DFT results

Crystal & System & Functional & E$_{vac}$ − E$_{F}$ [eV] \\
\hline
CdSe (cadmium(II) selenide) & film, in (110) orientation,, t ≈ 8 Å, outermost Se atoms replaced with Te & PBEsol & 4.8 \\